First-principles data

With r2SCAN on HSE06 geometries, we obtain for the K$_{Ga}$ defect in β-Ga$_{2}$O$_{3}$ (space group C2/m) (charge +1, spin 3/2, on the Ga site with 4 O at a mean 1.84 Å, about C1 symmetry, nucleus: O with 2 Ga at 1.86 to 1.88 Å and 1 K at 2.31 Å, 3.84 Å from the atom with the most spin) (remark: a lower, rearranged state exists) a Voronoi atomic spin population ρ of 0.646 electrons.
Calculations on W$_{Hf}$–F$_{O}$ in ordered Hf$_{0.5}$Zr$_{0.5}$O$_{2}$ (space group Pc) (polar orthorhombic phase, Hf and Zr in alternate (001) planes, charge 0, spin 3/2, on the O site with 2 Hf and 1 Zr at a mean 2.11 Å, about C1 symmetry, nucleus: Hf with 7 O at 2.04 to 2.23 Å, 3.33 Å from the atom with the most spin) with DD-PBE0 on HSE06 geometries yield a Voronoi atomic spin population ρ of 0.008 electrons.
Calculations on the Pt$_{Ga}$ defect in GaP (charge +1, spin 1, about Cs symmetry, nucleus: P with 4 Ga at 2.35 to 2.36 Å, 5.96 Å from the atom with the most spin, mean of 2 alike) with DD-PBE0 on HSE06 geometries (remark: the ground state is unsure) yield a Voronoi atomic spin population ρ of 0.037 electrons.
With PBEsol on HSE06 geometries, we obtain for Ni on Ti's site in anatase TiO2 (space group I41/amd) (charge -2, spin 1, about D2d symmetry, nucleus: Ti with 6 O at 1.83 to 2.00 Å, 3.74 Å from the atom with the most spin, mean of 4 alike) a Voronoi atomic spin population ρ of 0.023 electrons.
Calculations on H$_{i}$–Hf$_{La}$ in hexagonal La$_{2}$O$_{3}$ (space group P$\bar{3}$m1) (charge -1, spin 1/2, about Cs symmetry, nucleus: La with 7 O at 2.33 to 2.76 Å, 4.07 Å from the atom with the most spin, mean of 2 alike) with HSE06 (remark: a lower, rearranged state exists; the cell is far too small for this state) yield a Voronoi atomic spin population ρ of 0.004 electrons, an integrated d spin density inside the atomic PAW sphere of 0.002 electrons and a f-orbital spin population in the atom's PAW sphere of 0.001 electrons.
With r2SCAN on HSE06 geometries, we obtain for C$_{i}$–C$_{Si}$ in 4H-SiC (4H polytype, charge +1, spin 1/2, on the quasi-cubic site of Si, about Cs symmetry, nucleus: C with 3 C at 1.40 to 1.52 Å, part of the defect and with the most spin) a Voronoi atomic spin population ρ of 0.604 electrons.
Calculations on Ti$_{Al}$–Si$_{Al}$ in AlN (charge +1, spin 1/2, about C1 symmetry, nucleus: Ti with 4 N at 1.95 to 2.06 Å, part of the defect and with the most spin) with DD-PBE0 on HSE06 geometries yield a Voronoi atomic spin population ρ of 0.871 electrons.
With r2SCAN on HSE06 geometries, we obtain for Ge on Si's site next to S on O's site in α-quartz SiO2 (space group P3221) (charge +1, spin 1/2, about C1 symmetry, nucleus: Si with 3 O at 1.58 to 1.59 Å and 1 S at 2.18 Å, 2.18 Å from the atom with the most spin) a Voronoi atomic spin population ρ of -0.005 electrons.
Calculations on Co$_{i}$–In$_{Si}$ in Si (charge 0, spin 1, about C3v symmetry, nucleus: Si with 4 Si at 2.33 to 2.39 Å and 1 Co at 2.46 Å, 2.46 Å from the atom with the most spin, mean of 3 alike) with DD-PBE0 on HSE06 geometries yield a Voronoi atomic spin population ρ of 0.022 electrons.
With r2SCAN on HSE06 geometries, we obtain for the Au$_{i}$ defect in GaN (charge 0, spin 1/2, about C1 symmetry, nucleus: N with 4 Ga at 1.93 to 1.98 Å, 3.08 Å from the atom with the most spin) a Voronoi atomic spin population ρ of 0.057 electrons.
With HSE06, we obtain for Si$_{Hf}$–Si$_{Hf}$ in HfSiO$_{4}$ (space group I4$_{1}$/amd) (charge +2, spin 1, about C1 symmetry, nucleus: Si with 4 O at 1.60 to 1.71 Å, part of the defect, 7.06 Å from the atom with the most spin) a Voronoi atomic spin population ρ of 0.000 electrons.
Calculations on the Bi$_{Hf}$ defect in m-HfO$_{2}$ (charge 0, spin 1/2, about C1 symmetry, nucleus: Bi with 7 O at 2.12 to 2.41 Å, part of the defect and with the most spin) with PBEsol on HSE06 geometries (remark: this charge is never the stable one) yield a Voronoi atomic spin population ρ of 0.208 electrons.
With DD-PBE0 on HSE06 geometries, we obtain for P$_{Si}$–Hf$_{Si}$ in beta-Si$_{3}$N$_{4}$ (charge 0, spin 1/2, about C1 symmetry, nucleus: Hf with 5 N at 1.99 to 2.71 Å, part of the defect and with the most spin) (remark: this charge is never the stable one) a Voronoi atomic spin population ρ of 0.374 electrons.
Calculations on Y$_{Zr}$–N$_{O}$ in zircon (ZrSiO$_{4}$) (charge 0, spin 1, about Cs symmetry, nucleus: Si with 3 O at 1.58 to 1.60 Å and 1 N at 1.78 Å, 1.78 Å from the atom with the most spin) with HSE06 yield a Voronoi atomic spin population ρ of 0.001 electrons, a s-projected spin magnetization within the atom's PAW sphere of -0.006 electrons, a p-orbital spin population in the atom's PAW sphere of -0.015 electrons and an integrated d spin density inside the atomic PAW sphere of 0.004 electrons.
Calculations on N on O's site next to Ta on Zr's site in monoclinic ZrO2 (space group P21/c) (charge -1, spin 1/2, on the O site with 4 Zr at a mean 2.21 Å, about C1 symmetry, nucleus: Ta with 6 O at 2.06 to 2.26 Å and 1 N at 2.11 Å, part of the defect and with the most spin) with r2SCAN on HSE06 geometries yield a Voronoi atomic spin population ρ of 0.521 electrons.
Calculations on B on Ga's site next to a vacancy of Ga in zinc-blende GaAs (space group F-43m) (charge -2, spin 1/2, about Cs symmetry, nucleus: Ga with 4 As at 2.45 to 2.49 Å, 6.1 Å from the atom with the most spin, mean of 2 alike) with DD-PBE0 on HSE06 geometries yield a Voronoi atomic spin population ρ of 0.018 electrons.
With HSE06, we obtain for vanadium in an interstitial position in zincblende Si$_{0.5}$Ge$_{0.5}$ (an ordered alloy, charge 0, spin 1/2, about C3v symmetry, nucleus: Si with 4 Ge at 2.40 Å, 8.21 Å from the atom with the most spin, mean of 6 alike) (remark: the ground state is unsure) a Voronoi atomic spin population ρ of -0.003 electrons, a s-projected spin magnetization within the atom's PAW sphere of -0.001 electrons and a p-orbital spin population in the atom's PAW sphere of -0.001 electrons.
With HSE06, we obtain for Zn$_{Sn}$–Sb$_{Sn}$ in cassiterite (SnO$_{2}$) (charge 0, spin 1/2, about Cs symmetry, nucleus: Sn with 6 O at 2.06 to 2.08 Å, 4.8 Å from the atom with the most spin, mean of 2 alike) a Voronoi atomic spin population ρ of 0.000 electrons.
With r2SCAN on HSE06 geometries, we obtain for the Pt$_{Mg}$ defect in MgO (charge -1, spin 1/2, about D4h symmetry, nucleus: Pt with 6 O at 2.24 to 2.45 Å, part of the defect and with the most spin) a Voronoi atomic spin population ρ of 0.734 electrons.
Calculations on Ag on Zn's site next to N on O's site in wurtzite ZnO (space group P63mc) (charge +2, spin 1, about Cs symmetry, nucleus: Ag with 1 N at 2.13 Å and 2 O at 2.25 Å, part of the defect, 2.13 Å from the atom with the most spin) with HSE06 yield a Voronoi atomic spin population ρ of 0.138 electrons, a s-projected spin magnetization within the atom's PAW sphere of 0.010 electrons, a p-orbital spin population in the atom's PAW sphere of 0.009 electrons, an integrated d spin density inside the atomic PAW sphere of 0.067 electrons and a f-orbital spin population in the atom's PAW sphere of 0.001 electrons.
With DD-PBE0 on HSE06 geometries, we obtain for Cu on Ge's site in rutile GeO2 (space group P42/mnm) (charge -2, spin 1/2, about C2h symmetry, nucleus: Cu with 6 O at 1.95 to 2.05 Å, part of the defect and with the most spin) a Voronoi atomic spin population ρ of 0.800 electrons.
With DD-PBE0 on HSE06 geometries, we obtain for the Cu$_{Ge}$ defect in Ge (at the measured lattice, charge 0, spin 1/2, about Cs symmetry, nucleus: Ge with 4 Ge at 2.44 to 2.45 Å, 3.96 Å from the atom with the most spin, mean of 2 alike) (remark: probably depends on the cell's size; sensitive to the k-mesh) a Voronoi atomic spin population ρ of 0.014 electrons.